According to r²SCAN, Ga3Na4Ge3O12Br sodalite has a minimum germanium–oxygen bond distance d_min of 1.75 Å, a minimum gallium–oxygen bond distance d_min of 1.83 Å, a minimum sodium–oxygen bond distance d_min of 2.29 Å and a minimum sodium–bromine bond distance d_min of 2.81 Å.

At the r²SCAN level, hexagonal Ni4GdB (P6/mmm) shows a minimum nickel–boron bond distance d_min of 2.03 Å, a shortest Ni–Ni distance of 2.47 Å and a minimum gadolinium–nickel bond distance d_min of 2.87 Å.

At the r²SCAN level, orthorhombic Ga3Au2IrZrHf2 (Amm2) shows a minimum iridium–gallium bond distance d_min of 2.60 Å, a minimum gold–gallium bond distance d_min of 2.61 Å, a minimum hafnium–iridium bond distance d_min of 2.73 Å and a minimum zirconium–iridium bond distance d_min of 2.77 Å.

According to r²SCAN, orthorhombic ZnRh2V (Pmmm) has a minimum vanadium–rhodium bond distance d_min of 2.57 Å and a minimum rhodium–zinc bond distance d_min of 2.61 Å.

At the r²SCAN level, CdP4O11 (P-1) shows a minimum phosphorus–oxygen bond distance d_min of 1.45 Å and a minimum cadmium–oxygen bond distance d_min of 2.22 Å.

According to r²SCAN, orthorhombic PtIrRhNb (Pmmm) has a minimum niobium–iridium bond distance d_min of 2.75 Å and a minimum rhodium–platinum bond distance d_min of 2.75 Å.

At the r²SCAN level, triclinic Na2BaSe2O6 (P-1) shows a minimum selenium–oxygen bond distance d_min of 1.70 Å, a minimum sodium–oxygen bond distance d_min of 2.30 Å and a minimum barium–oxygen bond distance d_min of 2.69 Å.

At the r2SCAN+rVV10 level, orthorhombic Ag2NaBr4 (Imma) shows a minimum silver–bromine bond distance d_min of 2.64 Å and a minimum sodium–bromine bond distance d_min of 2.81 Å.

At the r²SCAN level, Hf4CuC2S (P-6m2) shows a minimum hafnium–carbon bond distance d_min of 2.27 Å, a minimum hafnium–sulfur bond distance d_min of 2.64 Å and a minimum hafnium–copper bond distance d_min of 2.80 Å.

According to r²SCAN, rhombohedral Ag2Cu15La2 (R-3m) has a shortest Cu–Cu distance of 2.49 Å, a shortest Ag–Ag distance of 2.61 Å and a minimum lanthanum–copper bond distance d_min of 3.09 Å.

According to r²SCAN, orthorhombic Ru3Cr2V3 (Immm) has a minimum vanadium–chromium bond distance d_min of 2.51 Å and a minimum vanadium–ruthenium bond distance d_min of 2.54 Å.

At the r²SCAN level, orthorhombic RhLaCa2 (Pnma) shows a minimum lanthanum–rhodium bond distance d_min of 2.54 Å and a minimum calcium–rhodium bond distance d_min of 3.09 Å.

According to r²SCAN, YZrZn2 (P4/mmm) has a minimum yttrium–zinc bond distance d_min of 2.98 Å and a minimum zirconium–zinc bond distance d_min of 2.98 Å.

According to r²SCAN, Mg2ZrIr2 (Cmmm) has a minimum magnesium–iridium bond distance d_min of 2.74 Å and a minimum zirconium–iridium bond distance d_min of 2.78 Å.

According to r²SCAN, Zn2PtO4 (P4322) has a minimum zinc–oxygen bond distance d_min of 1.97 Å and a minimum platinum–oxygen bond distance d_min of 2.01 Å.

At the r²SCAN level, trigonal Au2MgSrSi2 (P-3m1) shows a minimum gold–silicon bond distance d_min of 2.51 Å, a minimum magnesium–gold bond distance d_min of 2.86 Å and a minimum strontium–silicon bond distance d_min of 3.30 Å.

According to r²SCAN, orthorhombic Zn6Cu5Ni (Immm) has a minimum nickel–zinc bond distance d_min of 2.48 Å and a minimum copper–zinc bond distance d_min of 2.50 Å.

According to r²SCAN, tetragonal MoZr2Si2 (P4/mbm) has a shortest Si–Si distance of 2.42 Å, a minimum molybdenum–silicon bond distance d_min of 2.64 Å and a minimum zirconium–silicon bond distance d_min of 2.67 Å.

According to r²SCAN, cubic Ir2HgS4 (Fd-3m) has a minimum iridium–sulfur bond distance d_min of 2.38 Å and a minimum mercury–sulfur bond distance d_min of 2.56 Å.

At the r²SCAN level, hexagonal RhLaAs (P-6m2) shows a minimum rhodium–arsenic bond distance d_min of 2.46 Å, a minimum lanthanum–rhodium bond distance d_min of 3.20 Å and a minimum lanthanum–arsenic bond distance d_min of 3.21 Å.

At the r2SCAN+rVV10 level, monoclinic ScPdBiSe3 (P21/m) shows a minimum palladium–selenium bond distance d_min of 2.54 Å, a minimum scandium–selenium bond distance d_min of 2.68 Å and a minimum bismuth–palladium bond distance d_min of 2.87 Å.

At the r2SCAN+U level, triclinic V7P6O24 (P-1) shows a minimum phosphorus–oxygen bond distance d_min of 1.49 Å and a minimum vanadium–oxygen bond distance d_min of 1.90 Å.

At the r²SCAN level, monoclinic NpLaNa2O6 (P21/c) shows a minimum neptunium–oxygen bond distance d_min of 2.00 Å, a minimum lanthanum–oxygen bond distance d_min of 2.37 Å and a minimum sodium–oxygen bond distance d_min of 2.37 Å.

According to r2SCAN+rVV10, Rb3KNp2Te6 (C2/m) has a minimum neptunium–tellurium bond distance d_min of 2.92 Å, a minimum potassium–tellurium bond distance d_min of 3.41 Å and a minimum rubidium–tellurium bond distance d_min of 3.50 Å.

At the r2SCAN+rVV10 level, monoclinic TmTbRb2Te4 (P2/m) shows a minimum thulium–tellurium bond distance d_min of 3.06 Å, a minimum terbium–tellurium bond distance d_min of 3.10 Å and a minimum rubidium–tellurium bond distance d_min of 3.59 Å.

At the r²SCAN level, orthorhombic RhLaSi2 (Pnma) shows a minimum rhodium–silicon bond distance d_min of 2.38 Å and a minimum lanthanum–silicon bond distance d_min of 3.08 Å.

According to r²SCAN, cubic ZnPdRhMg (F-43m) has a minimum magnesium–palladium bond distance d_min of 2.64 Å, a minimum magnesium–rhodium bond distance d_min of 2.64 Å and a minimum rhodium–zinc bond distance d_min of 2.64 Å.

At the r2SCAN+rVV10 level, monoclinic MnBi2K3Se6 (C2/m) shows a minimum manganese–selenium bond distance d_min of 2.57 Å, a minimum bismuth–selenium bond distance d_min of 2.92 Å and a minimum potassium–selenium bond distance d_min of 3.20 Å.

According to r²SCAN, tetragonal Ga3K (I-4m2) has a shortest Ga–Ga distance of 2.42 Å, a minimum potassium–gallium bond distance d_min of 3.51 Å and a shortest K–K distance of 3.63 Å.

According to r²SCAN, CaIrIn (Pnma) has a minimum iridium–indium bond distance d_min of 2.72 Å and a minimum calcium–iridium bond distance d_min of 3.07 Å.

At the r2SCAN+rVV10 level, MnN2S2 (P-1) shows a shortest N–N distance of 1.09 Å and a minimum manganese–sulfur bond distance d_min of 2.33 Å.

According to r²SCAN, orthorhombic ZnNiNb (Pmma) has a shortest Zn–Zn distance of 2.42 Å, a minimum nickel–zinc bond distance d_min of 2.43 Å and a minimum niobium–nickel bond distance d_min of 2.62 Å.